Crystal, Case, Functional, Remark, Result
the reaction HCOOH* → COOH* + H* on Rh(111) precovered with 1.3 acac per nm², "1.57 nm² cell, acac: acetylacetonate", harmonic transition-state theory on RPBE//rev-vdW-DF2, -, "log10 of the forward rate constant in s⁻¹ (200 °C) 6.2; log10 of the forward rate constant in s⁻¹ (300 °C) 7.3; log10 of the forward rate constant in s⁻¹ (400 °C) 8.1; log10 of the backward rate constant in s⁻¹ (300 °C, per site at unit coverages) 1.7"
As vacancy in the interfacial region of pseudomorphic In0.5Al0.5As on In0.5Ga0.5As(001), "at a depth of 3.7 Å in the In0.5Ga0.5As from interface 1, with 2 Ga + 2 In as nearest neighbors", TASK, one site in one model; a metastable level in HSE06; not converged with the cell's size; the same calculation in HSE06 missed its lab check, transition level above valence band of In0.5Ga0.5As (0/-1) 0.71 eV
amorphous indium gallium magnesium oxide (In:Ga:Mg = 1:1:1 in atomic ratio) with interstitial hydrogen, "number of atoms: 154, sample index: 2, Fermi level: CBM, reference: ½H2", DFT (r2SCAN), "a learned potential made the glass; the activation energy is too high, to judge by measurements on In-Ga-Zn oxides", lowest formation energy plus long-range migration barrier (charge +1) 0.46 eV
an extra Ni atom in amorphous SrTiO3, "charge 0, mean over cells' lowest sites", PBEsol on r²SCAN geometries, not checked against measurements; a learned potential made the glass, solution energy (against bulk Ni) 1.43 eV; solution energy (against a free Ni atom) -4.03 eV